Task: estimate the r2SCAN+rVV10+SOC result for Mg2Hg4Se5S [P1, #1].
Answer: excess enthalpy over a mechanical mixture of Cm MgHg2S3 and Cm MgHg2Se3 3.669 meV per atom